{"formula": "gas-phase reaction [Ga(NEtMe)]2 → 2 Ga(NEtMe)", "xc": "r2SCAN-D4//PBE0-D3(BJ)", "remark": "not checked against measurements", "dissociation enthalpy at 298 K [kJ mol⁻¹]": 89.3}
{"formula": "reaction Ru(EtCp)2(g) + 14 HCOOH(g) → Ru(s) + 28 CO(g) + 23 H2(g)", "xc": "optB88-vdW//rev-vdW-DF2", "remark": "this method missed its lab check, putting depositions too far uphill", "E_elec(products) − E_elec(reactants) [eV]": 32.89, "Gibbs free energy change at 200 °C for gaseous reactants and products each at 1 bar [eV]": 2.95, "Gibbs free energy change at 300 °C for gaseous reactants and products each at 1 bar [eV]": -2.04, "Gibbs free energy change at 400 °C for gaseous reactants and products each at 1 bar [eV]": -7.06}
{"formula": "hexagonal wurtzite ZnO(0001) surface hydroxylated with 5.6 bridge-bonded OH per nm²", "case": "reaction OH* + aniline → NHPh* + H2O (surface group's replacement), A = 1.08 nm² per surface cell", "xc": "transition-state theory on HSE06-D3(BJ)//r2SCAN+rVV10", "remark": "not checked against measurements; a more strongly bound state lies off this path; the polar slab has an unscreened field; the product isn't quite the equation's; the products lie above the transition state", "log10(k/s⁻¹) from the adsorbed state at 100 °C": 9.1, "log10(k/s⁻¹) from the adsorbed state at 200 °C": 9.8, "log10(k/s⁻¹) from the adsorbed state at 300 °C": 10.2, "log10(k/s⁻¹) from the adsorbed state at 400 °C": 10.5}
{"formula": "clean (110) surface of molybdenum", "case": "inhibitor layer of methoxytrimethylsilane (bound by SiMe3(OMe) → SiC4H11O* + ½ H2), A = 1.54 nm² per cell", "xc": "rev-vdW-DF2//r2SCAN+rVV10", "remark": "r2SCAN+rVV10 missed its lab check on layers' densities and losses; its electronic state is in doubt", "incremental reaction energy per molecule from 2.6 to 3.3 molecules per nm² [eV]": 0.82}
{"formula": "the reaction Ir(EtCp)(cod)(g) + 9/2 CH3CH(CH3)OH(g) → Ir(s) + 9/2 CH3C(CH3)O(g) + 15/2 C2H4(g)", "case": "cod: 1,5-cyclooctadiene", "xc": "optB88-vdW//rev-vdW-DF2", "remark": "this method missed its lab check, putting depositions too far uphill", "E_elec(products) − E_elec(reactants) [eV]": 5.10, "Gibbs free energy change at 200 °C for gaseous reactants and products each at 1 bar [eV]": -1.49, "Gibbs free energy change at 300 °C for gaseous reactants and products each at 1 bar [eV]": -2.70, "Gibbs free energy change at 400 °C for gaseous reactants and products each at 1 bar [eV]": -3.90}
{"formula": "orthorhombic RhBi3", "sg": "Pnma", "case": "after r2SCAN structural relaxation, unit cell with b < a < c", "xc": "PBEsol", "remark": "without dispersion, so weakly bound layers or chains may lie too far apart", "product of bulk resistivity and electron mean free path for current along a, with constant mean free path [×10⁻¹⁶ Ω m²]": 30.2, "product of bulk resistivity and electron mean free path for current along b, with constant mean free path [×10⁻¹⁶ Ω m²]": 15.0, "c-axis ρ₀λ figure of merit in the constant-mean-free-path approximation [×10⁻¹⁶ Ω m²]": 28.8, "resistivity × mean free path (constant MFP, based on direction-averaged conductivity) [×10⁻¹⁶ Ω m²]": 22.3}
{"formula": "Si2N2O in non-crystalline form", "case": "reaction Si-O + H2 → Si-H + H-O of one molecule with one Si-O bond, at one 1.65 Å bond picked as typical, with the attacked Si bonded to 1 O and 3 N, and the leaving O to 2 Si at an angle of 115° to the bond, before the molecule comes", "xc": "r2SCAN+rVV10", "remark": "a learned potential made the glass", "net atomic charge on the attacked Si (Bader) [e]": 3.13, "q_Bader(leaving O) [e]": -1.65}
{"formula": "thermal ALD of Rh on Rh(111) from Rh(MeCp)(chd), then H2", "case": "doses: 10 Pa for 2 s then 100 Pa for 10 s, with 5 s purges, chd: 1,3-cyclohexadiene", "xc": "a mean-field microkinetic model on r2SCAN+rVV10//rev-vdW-DF2 (worse than guessing on published processes)", "remark": "this model missed its lab check; the model has no sink for the precursor's carbon, so any that stays limits growth; the slab's lower magnetic state isn't used; no growth of Rh, with solid C favoured; that may be false, as this functional puts deposition too far uphill; not yet steady", "net per-cycle Rh growth at 100 °C [atoms/nm²]": 0.054}
{"formula": "amorphous 1:1:2 indium-gallium-zinc oxide", "case": "12 O atoms (those within 4 Å of the defect) at an O vacancy holding one H (charge -1; as H on metal; the missing O was bonded to 1 In, 1 Ga and 2 Zn; nearest metals Zn at 2.0 Å, Ga at 2.0 Å, In at 2.1 Å, Zn at 2.3 Å and Zn at 3.4 Å)", "xc": "r²SCAN", "remark": "not checked against measurements; a learned potential made the glass; it may ionize in a larger cell; metals trap two of the electrons, and in HSE06 such forms are almost never as stable as charge +1; without the cell's charged background, about 0.2 eV higher per unit of positive charge", "mean initial-state O 1s core-level shift (CLS) in binding energy vs. the same atoms without the defect [eV]": -0.03}
{"formula": "amorphous 2:1:2 indium-gallium-zinc oxide", "case": "O atom (bonded to 1 In, 1 Ga and 2 Zn; 2.85 Å from the defect) at an O vacancy holding one H (charge +1; as H on metal; the missing O was bonded to 1 In, 1 Ga and 1 Zn; nearest metals Ga at 1.6 Å, Zn at 2.0 Å, In at 2.4 Å, Zn at 3.5 Å and Zn at 3.7 Å)", "xc": "r²SCAN", "remark": "not checked against measurements; a learned potential made the glass; without the cell's charged background, about 0.2 eV higher per unit of positive charge; with the core hole its sign may differ", "ΔE_B(O 1s, initial state) with respect to the pristine-film O average [eV]": 0.49, "initial-state O 1s core-level binding energy shift relative to the same atom in the defect-free structure [eV]": 0.14}
{"formula": "tantalum atom replacing aluminum at the Σ3 [1-10](111) symmetric tilt grain boundary in RhAl of CsCl type", "case": "one segregated atom for every 0.61 nm² of boundary", "xc": "RPBE", "remark": "not checked against measurements", "minimum segregation energy over all sites, relative to a substitutional site in bulk RhAl (negative if bound) [eV]": -0.40}
{"formula": "gas-phase reaction Cu(iPr-fmd)2 → Cu(iPr-fmd) + iPr-fmd", "case": "iPr-fmd: N,N'-diisopropylformamidinato", "xc": "ωB97M(2)//PBE0-D3(BJ)", "remark": "not checked against measurements", "bond dissociation enthalpy at 298 K [kJ mol⁻¹]": 249.5}
{"formula": "hexagonal SiC", "sg": "P6_3mc", "case": "tellurium occupying the silicon site at a single Shockley fault with (3,1) stacking on the (0001) plane, 4H phase, Zhdanov symbol read toward the Si-terminated face, defect charge 0, with respect to its quasi-cubic bulk site", "xc": "HSE06 on r2SCAN geometries (VASP)", "remark": "not checked against measurements; a lower structure may be missing", "site energy E_site in cubic (ABC) stacking at a distance of 0.9 Å from the central plane of the fault in the anion-face direction [eV]": -0.189, "relative energy of the site with local hexagonal stacking 1.6 Å from the fault midplane on the cation-face side [eV]": -0.093}
{"formula": "cleavage of hydrogen from surface-bound CH2CC, with CHCC and H both staying adsorbed, on TaSi2(10-12) terminated by silicon", "xc": "RPBE//rev-vdW-DF2", "activation energy from the adsorbed reactant [eV]": 0.74}
{"formula": "cleavage of hydrogen from surface-bound SiH3F, with SiH2F and H both staying adsorbed, on NbSi2(10-12) terminated by silicon", "xc": "r2SCAN+rVV10//rev-vdW-DF2", "remark": "the same calculation in rev-vdW-DF2 missed its lab check", "activation energy from the adsorbed reactant [eV]": 0.06, "E_TS relative to the gas-phase reactant [eV]": -1.03}
{"formula": "wurtzite-structure Al0.67Sc0.33N containing 2.08 at.% magnesium and 2.08 at.% hafnium relative to total cations", "case": "zero stress, one Al30Sc16HfMgN48 special quasirandom structure (SQS)", "xc": "HSE06", "remark": "the same calculation in r2SCAN+rVV10 missed its lab check", "in-plane optical dielectric constant (perpendicular to c)": 4.78, "optical dielectric constant along the c-axis": 5.02}
{"formula": "H_i defect in amorphous In-Ga-Zn oxide, cation ratio In:Ga:Zn = 5:1:6", "case": "q = 0, H–Zn = 1.74 Å, nearest O at 2.26 Å from H", "xc": "r²SCAN", "remark": "a learned potential made the glass", "Bader charge of H [e]": -0.19}
{"formula": "hexagonal ZrIrSn", "sg": "P-62c", "case": "r2SCAN-relaxed structure", "xc": "PBEsol", "⟨v_F⟩ [×10⁵ m/s]": 2.33}
{"formula": "SiBr4 on Si-terminated tetragonal WSi2(112)", "xc": "RPBE//rev-vdW-DF2", "remark": "the same calculation in rev-vdW-DF2 missed its lab check", "binding energy to the surface (negative if bound) [eV]": 0.27, "formation energy referenced to gas-phase HBr, SiH4 and H2 [eV]": -2.36}
{"formula": "amorphous InGaZnO4 of low density (5.53 g/cm³)", "case": "In atom (neighbours O at 2.04, 2.15, 2.17, 2.21 and 2.26 Å; nearest metal In at 3.07 Å; 4.82 Å from the defect) at an O vacancy (charge +1; the missing O was bonded to 1 In and 2 Ga; nearest metals Ga at 1.7 Å, In at 1.8 Å, Ga at 2.5 Å, Zn at 3.4 Å and In at 3.4 Å)", "xc": "LAK on r2SCAN geometries", "remark": "not checked against measurements; a learned potential made the glass; the isotropic part lacks core polarization; this form is never the stable one in HSE06", "isotropic ¹¹⁵In HFCC [MHz]": 119, "¹¹⁵In hyperfine coupling tensor principal component (smallest in magnitude) [MHz]": 115, "intermediate-magnitude principal value of the ¹¹⁵In hyperfine tensor [MHz]": 115, "largest-magnitude principal value of the ¹¹⁵In hyperfine tensor [MHz]": 128}
{"formula": "gas-phase dissociation AlH(OMe)2⁻ → Al(OMe)2 + H⁻", "xc": "ωB97M-V//ωB97X-D3(BJ)", "remark": "not checked against measurements; the ion is at best metastable", "dissociation energy at 0 K [eV]": 2.88}
{"formula": "interstitial O at the Σ7 (321)[-111] symmetric tilt grain boundary in CsCl-type NiAl", "case": "boundary loaded with 1.09 solute atoms per nm²", "xc": "RPBE", "remark": "not checked against measurements", "energy of segregation from the same kind of site in bulk NiAl to the most stable site (negative if bound) [eV]": -1.34}
{"formula": "Si(110):H, one H on each top Si atom, after substituting Cl for 4.8 H per nm²", "case": "removal of one surface atom as SiCl2(g), surface area of 1.25 nm² per cell", "xc": "rev-vdW-DF2//r2SCAN+rVV10", "remark": "not checked against measurements; an upper bound", "ΔE_removal at the most favorable site found, with any ligands drawn from the surface [eV]": 4.68}
{"formula": "orthorhombic NiSi", "sg": "Pnma", "case": "Cl hopping between interstitial positions, at rest Cl takes a site of Si and pushes that atom out, at the highest saddle for diffusion within the (001) plane, Cl next to 6 Ni and 2 Si, host Si displaced off the lattice sites", "xc": "r²SCAN", "smallest ħω of the three localized Cl modes in a rigid host lattice [meV]": 20, "ħω_2 of Cl in the frozen host (ω_1 ≤ ω_2 ≤ ω_3) [meV]": 28, "highest vibrational mode energy ħω of Cl (host atoms fixed) [meV]": 36}
{"formula": "interstitial Sn in amorphous Ti42C17N41", "case": "relaxation started from the biggest holes in the network, averaged over sites", "xc": "r²SCAN", "remark": "a learned potential made the glass", "Bader charge of Sn at rest [e]": 0.72, "volume enclosed by the zero-flux surfaces around Sn at its equilibrium site [Å³]": 21.1, "local magnetic moment of Sn in the relaxed position [μ_B]": 0.0, "first-neighbour distance of the Sn atom at its local energy minimum [Å]": 2.21}
{"formula": "β-Si3N4(0001) surface with 6.0 OH groups and 6.0 NH groups per nm²", "case": "etch step (*N)2(*NH)SiF + HF(g) + NH3(g) → (*N)(*NH)SiF2 + *NH + NH3(g) (HF breaking the Si-N back bond (to *N), with NH3 as the proton's relay), simulation cell of 1.50 nm²", "xc": "transition-state theory on HSE06-D3(BJ)//r2SCAN+rVV10", "remark": "r2SCAN+rVV10 missed its lab check on barriers; the products lie above the transition state; the surface is metastable, as it has a lower form", "log10(k/s⁻¹) for barrier crossing from the adsorbed state at 25 °C": -7.0, "log10(k/s⁻¹) for barrier crossing from the adsorbed state at 250 °C": 1.4, "log10(k/s⁻¹) for barrier crossing from the adsorbed state at 600 °C": 5.9}
{"formula": "hydrogen-passivated Si0.5Ge0.5(100)-2×1 surface with a single H bonded to every dimer atom", "case": "etch step (*Ge)2(*SiH)GeH + F(g) → (*Ge)2(*SiH)Ge• + HF(g) (F• taking H), simulation cell of 1.22 nm²", "xc": "RPBE//r2SCAN+rVV10", "remark": "r2SCAN+rVV10 missed its lab check on barriers; no saddle was found; one random arrangement of the alloy; semilocal DFT tends to lower or remove radicals' barriers", "overall energy barrier (largest increase from any state to a subsequent one, including desorption) [eV]": 0.00}
{"formula": "InP", "sg": "F-43m", "case": "in shear on (111) along [1-10], other stresses relaxed", "xc": "r²SCAN", "In-P bond length (most elongated bond of this type) under a shear strain of 38.5% [Å]": 2.651}
{"formula": "SiO2", "case": "oxygen recoil atom, α-quartz lattice, CN = 2 (Si), N_atoms = 180, T = 0 K, angle of recoil to [000-1] ≈ 3°, to an outward bond vector = 45°, impact parameter b = 1.2 Å for Si at 1.1 Å along the recoil direction, E_PKA = 20.6 eV, single run", "xc": "r2SCAN molecular dynamics", "number of oxygen vacancies remaining": 1, "number of silicon vacancies remaining": 0.00, "number of displaced atoms remaining (interstitial, off-site or antisite)": 3, "number of same-species replacements": 0.00, "final PKA distance d_final from its starting site [Å]": 3.4}
{"formula": "gas-phase dissociation Ru(MeCp)(dmpd) → Ru(dmpd) + MeCp", "case": "dmpd: 2,4-dimethylpentadienyl", "xc": "ωB97M-V//ωB97X-D3(BJ)", "remark": "not checked against measurements", "dissociation energy at 0 K [eV]": 5.34}
{"formula": "gas-phase reaction MoOF → MoF + O", "xc": "optB88-vdW//PBE0-D3(BJ)", "remark": "not checked against measurements", "heat of reaction, ΔH, at 298 K [kJ mol⁻¹]": 691.2}
{"formula": "atomic Br adsorbed on Si-terminated hexagonal MoSi2(10-11)", "xc": "detailed balance with unit sticking on RPBE//rev-vdW-DF2", "remark": "the same calculation in rev-vdW-DF2 missed its lab check on binding energies; the surface itself rearranges", "log10(k_d/s⁻¹) for desorption at 200 °C": -12.2, "log10(k_d/s⁻¹) for desorption at 300 °C": -7.6, "log10(k_d/s⁻¹) for desorption at 400 °C": -4.3}